Q: What does DFT-r2SCAN give for Ca2Al2SiO7 (space group P212121)?
A: The formation enthalpy is -3.32 eV per atom.
In experiments on Ca2Al2SiO7 (P-421m), the formation enthalpy is -3989.4 kJ/mol (298 K).

Q: What does r²SCAN+rVV10 give for PbS (space group C2/m)?
A: The formation enthalpy is -0.57 eV per atom.
Measurements on PbS (cubic, Fm-3m) find a formation enthalpy of -98.3 kJ/mol (298 K).

Task: estimate the r²SCAN+rVV10 result for K19BaO(CN2)8F3 (space group Cm).
Answer: formation enthalpy -1.00 eV per atom

Q: What does DFT-r2SCAN give for AlRuO4 (space group P21/c)?
A: The formation enthalpy is -1.98 eV per atom.

Q: What does DFT-r2SCAN give for Li2MgCdAl2P4 (space group I-4)?
A: The formation enthalpy is -0.69 eV per atom.

Task: estimate the DFT-r2SCAN result for Cu2Cd3Ge4S12 (space group I-4, No. 82).
Answer: formation enthalpy -0.50 eV per atom

Task: estimate the DFT-r2SCAN result for Cu2Cd5 (space group Ibam, No. 72).
Answer: formation enthalpy 0.05 eV per atom

Task: estimate the r²SCAN+rVV10 result for Mg4As2O (space group Pnma, No. 62).
Answer: formation enthalpy -1.32 eV per atom

Q: What does DFT-r2SCAN give for Mn11Pd21 (space group P4/mmm)?
A: The formation enthalpy is -0.44 eV per atom.

Task: estimate the r²SCAN+U+rVV10 result for CuSeO4 (space group P-1).
Answer: formation enthalpy -0.75 eV per atom
Experiment gives CuSeO4 (phase not stated) a formation enthalpy of -114.36 kcal/mol (298 K).

Q: What does r²SCAN+rVV10 give for Sn3O4F4 (space group P21/c)?
A: The formation enthalpy is -2.21 eV per atom.

Task: estimate the DFT-r2SCAN result for Pd4Ag4Au (space group I4/mmm).
Answer: formation enthalpy -0.09 eV per atom

Q: What does r²SCAN+rVV10 give for BaSc2Ta2N5 (space group R-3m, No. 166)?
A: The formation enthalpy is -1.63 eV per atom.

Q: What does DFT-HSE06 give for double perovskite Ba2CaTeO6?
A: The formation enthalpy is -2.43 eV per atom.

Q: What does r²SCAN+rVV10 give for Sc5Se6S2 (space group Immm, No. 71)?
A: The formation enthalpy is -1.89 eV per atom.

Q: What does r²SCAN+rVV10 give for LiAl5As4TeSe (space group Pmc21)?
A: The formation enthalpy is -0.74 eV per atom.

Q: What does DFT-r2SCAN give for RbAlTh2Ti2O10 (space group P21/c)?
A: The formation enthalpy is -3.48 eV per atom.

Task: estimate the DFT-r2SCAN result for CoOsP (space group Pnma).
Answer: formation enthalpy -0.18 eV per atom

Task: estimate the DFT-r2SCAN result for Sr2Gd5As5O2 (space group I4/mmm, No. 139).
Answer: formation enthalpy -1.99 eV per atom

Q: What does r²SCAN+rVV10 give for KC6 (space group P6_3/mmc, No. 194)?
A: The formation enthalpy is -0.05 eV per atom.

Q: What does DFT-r2SCAN give for CaMg9Si10As20 (space group C2, No. 5)?
A: The formation enthalpy is -0.43 eV per atom.

Task: estimate the DFT-r2SCAN result for Ti4SiC2 (space group Cmcm).
Answer: formation enthalpy -0.88 eV per atom

Task: estimate the r²SCAN+rVV10 result for ReSeS (space group P-1, No. 2).
Answer: formation enthalpy -0.57 eV per atom

Task: estimate the DFT-r2SCAN result for Ba4Pt3Si20 (space group Pm-3n, No. 223).
Answer: formation enthalpy -0.41 eV per atom

Q: What does r²SCAN+rVV10 give for MgNiIn4Al4F30 (space group P-1, No. 2)?
A: The formation enthalpy is -3.19 eV per atom.

Q: What does DFT-r2SCAN give for ZnMoN2 (space group R3m, No. 160)?
A: The formation enthalpy is -0.42 eV per atom.

Q: What does r²SCAN+rVV10 give for ZrTe (space group I4_1md, No. 109)?
A: The formation enthalpy is -1.06 eV per atom.

Q: What does DFT-r2SCAN give for NaCu3Ti4O12 (space group P-1, No. 2)?
A: The formation enthalpy is -2.31 eV per atom.

Q: What does DFT-r2SCAN give for Ba3Nb32VO56 (space group P1, No. 1)?
A: The formation enthalpy is -2.73 eV per atom.

Q: What does r²SCAN+rVV10 give for Nb3Mo3Te8 (space group R3, No. 146)?
A: The formation enthalpy is -0.36 eV per atom.

Q: What does DFT-HSE06 give for SnGe6Si (space group I-42m, No. 121)?
A: The formation enthalpy is 0.03 eV per atom.

Q: What does r²SCAN+rVV10 give for Gd2YO3BrF2 (space group P-3m1, No. 164)?
A: The formation enthalpy is -3.83 eV per atom.